DFT results

Within PBEsol (partly with r2SCAN force constants) + T-matrix and Boltzmann transport, W on In's site in bixbyite In2O3 in Ia-3 (C2-symmetric In site, charge +3, no free-carrier scattering, 1e20 defects/cm³) (remark: the same calculation in r2SCAN missed its lab check on dopants that give free carriers; the defect's scattering is probably a little low) is found to have an average inverse phonon lifetime due to defects at 0.5 THz of 0.094 ns⁻¹, an average inverse phonon lifetime due to defects at 1 THz of 1.4 ns⁻¹, an average inverse phonon lifetime due to defects at 1.5 THz of 7.8 ns⁻¹, an average inverse phonon lifetime due to defects at 2 THz of 37 ns⁻¹, an average inverse phonon lifetime due to defects at 3 THz of 130 ns⁻¹ and an average inverse phonon lifetime due to defects at 4 THz of 120 ns⁻¹.
Within PBEsol (partly with r2SCAN force constants) + T-matrix and Boltzmann transport, O on N's site in BN in F-43m (charge +1, no free-carrier scattering, 1e20 defects/cm³) (remark: the same calculation in r2SCAN missed its lab check on dopants that give free carriers; the defect's scattering is probably a little low) is found to have an average inverse phonon lifetime due to defects at 3 THz of 0.015 ns⁻¹, an average inverse phonon lifetime due to defects at 4 THz of 0.048 ns⁻¹, an average inverse phonon lifetime due to defects at 6 THz of 0.27 ns⁻¹, an average inverse phonon lifetime due to defects at 8 THz of 0.97 ns⁻¹, an average inverse phonon lifetime due to defects at 12 THz of 7.4 ns⁻¹ and an average inverse phonon lifetime due to defects at 16 THz of 47 ns⁻¹.
Within HSE06 (partly with r2SCAN force constants) + T-matrix and Boltzmann transport, Pd_{Al} in sapphire (Al₂O₃) (charge +1, no free-carrier scattering, 1e20 defects/cm³) (remark: the same calculation in r2SCAN missed its lab check on dopants that give free carriers; the defect's scattering is probably a little low) is found to have an average inverse phonon lifetime due to defects at 2 THz of 0.93 ns⁻¹, an average inverse phonon lifetime due to defects at 3 THz of 5.7 ns⁻¹, an average inverse phonon lifetime due to defects at 4 THz of 24 ns⁻¹, an average inverse phonon lifetime due to defects at 6 THz of 160 ns⁻¹, an average inverse phonon lifetime due to defects at 8 THz of 110 ns⁻¹ and an average inverse phonon lifetime due to defects at 12 THz of 100 ns⁻¹.
Within r2SCAN + T-matrix and Boltzmann transport, a vanadium-for-carbon substitution in zinc-blende SiC (charge +3, V relaxed off the site, like an interstitial beside a vacancy, no free-carrier scattering, 1e20 defects/cm³) (remark: this method missed its lab check on dopants that give free carriers; the defect's scattering is probably a little low) is found to have an average inverse phonon lifetime due to defects at 2 THz of 0.80 ns⁻¹, an average inverse phonon lifetime due to defects at 3 THz of 6.6 ns⁻¹, an average inverse phonon lifetime due to defects at 4 THz of 88 ns⁻¹, an average inverse phonon lifetime due to defects at 6 THz of 150 ns⁻¹, an average inverse phonon lifetime due to defects at 8 THz of 250 ns⁻¹ and an average inverse phonon lifetime due to defects at 12 THz of 210 ns⁻¹.